Calculated properties

Within r2SCAN, a (103) slab of UNiAs2 (P4/nmm) is found to have a WF of 4.03 eV.
A (100) slab of LaEr2Si4 (Immm) was studied in r2SCAN, where its WF equals 3.49 eV.